First-principles data

Compound; Space group; System; Functional; Density of states within about 0.4 eV of the Fermi level [states/eV per atom]
PbGeCSi; R3m, #160; substitutional N on the C site (N_C), dopant: N, 25%; DFT-LDA; 0.154